With SevenNet-l3i5 (machine-learned potential), we obtain for rhombohedral Mg2YSbO6 in R3, #146 (remark: without LO-TO splitting) a highest zone-center phonon frequency of 656 cm⁻¹.
Calculations on hexagonal In2TeSe in P-6m2, #187 with rev-vdW-DF2 (remark: without LO-TO splitting) yield a highest zone-center phonon frequency of 204 cm⁻¹.
With PET-OMat-S (machine-learned potential), we obtain for tetragonal PbMgSe2 in P4/mmm, #123 (remark: without LO-TO splitting) a highest zone-center phonon frequency of 126 cm⁻¹.
Calculations on rhombohedral Rh4PdSi2 in R-3m, #166 with PBEsol (remark: without LO-TO splitting) yield a highest zone-center phonon frequency of 325 cm⁻¹.
With MACE-MPA-0 (machine-learned potential), we obtain for hexagonal Sr3Ir in P6_322, #182 (remark: without LO-TO splitting) a highest zone-center phonon frequency of 146 cm⁻¹.
With SevenNet-0 (machine-learned potential), we obtain for orthorhombic Ti3NbMn4 in Fmmm, #69 (remark: without LO-TO splitting) a highest zone-center phonon frequency of 271 cm⁻¹.
Calculations on Li2PbSn in F-43m with r2SCAN (remark: without LO-TO splitting) yield a highest zone-center phonon frequency of 214 cm⁻¹.
With PET-OMAD-S (machine-learned potential), we obtain for tetragonal AgScSiSe4 in I-4, #82 (remark: without LO-TO splitting) a highest zone-center phonon frequency of 417 cm⁻¹.
With PBEsol, we obtain for tetragonal Sr2CoPt3Si4 in P-4m2, #115 (remark: without LO-TO splitting) a highest zone-center phonon frequency of 349 cm⁻¹.
With PET-OMat-S (machine-learned potential), we obtain for tetragonal Au7Li in I4/mmm, #139 (remark: without LO-TO splitting) a highest zone-center phonon frequency of 273 cm⁻¹.
Calculations on rocksalt TaC in Fm-3m, #225 with LDA (remark: without LO-TO splitting) yield a highest zone-center phonon frequency of 569 cm⁻¹.
With PET-OMAD-S (machine-learned potential), we obtain for MoWS6 in P4mm (remark: without LO-TO splitting) a highest zone-center phonon frequency of 528 cm⁻¹.